First-principles data

diamond cubic silicon (space group Fd$\bar{3}$m), substitutional thallium, charge -1; r2SCAN; Tl off-site displacement Δr: 0.00 angstrom